{"compound": "Ni₄ZnZr", "space_group": "F4̄3m", "method": "DFT (r2SCAN)", "highest phonon frequency [cm-1]": 386, "mean phonon frequency [cm-1]": 186, "Debye temperature of the mean phonon frequency [K]": 357, "widest phonon gap [cm-1]": 26, "zero point energy [meV/atom]": 34.6, "isochoric specific heat at 298 K [J/(g K)]": 0.354}
{"compound": "CsF₂", "space_group": "I4/mmm", "method": "DFT (r2SCAN)", "highest phonon frequency [cm-1]": 423, "mean phonon frequency [cm-1]": 132, "Debye temperature of the mean phonon frequency [K]": 253, "widest phonon gap [cm-1]": 236, "zero point energy [meV/atom]": 24.6, "isochoric specific heat at 298 K [J/(g K)]": 0.416}
{"compound": "As₃Be₂Ge₂P", "space_group": "C2", "method": "DFT (r2SCAN)", "highest phonon frequency [cm-1]": 579, "highest longitudinal phonon frequency at gamma [cm-1]": 579, "mean phonon frequency [cm-1]": 282, "Debye temperature of the mean phonon frequency [K]": 541, "widest phonon gap [cm-1]": 120, "zero point energy [meV/atom]": 52.4}
{"compound": "F₆PdSrZn", "space_group": "P312", "method": "DFT (r2SCAN)", "highest phonon frequency [cm-1]": 447, "highest longitudinal phonon frequency at gamma [cm-1]": 447, "mean phonon frequency [cm-1]": 230, "Debye temperature of the mean phonon frequency [K]": 441, "widest phonon gap [cm-1]": 36, "zero point energy [meV/atom]": 42.8}